PBEsol run on NiAl (Pm-3m), under a constant hydrostatic pressure of 8 GPa, in tension along [100], other stresses relaxed, stress and strain counted from the hydrostatic state finished: true tensile stress (at 1% tensile strain) = 1.17 GPa, true tensile stress (at 2.5% tensile strain) = 2.64 GPa, true tensile stress (at 5% tensile strain) = 4.65 GPa, true tensile stress (at 7.5% tensile strain) = 6.27 GPa, true tensile stress (at 10% tensile strain) = 7.68 GPa, true tensile stress (at 12.5% tensile strain) = 8.95 GPa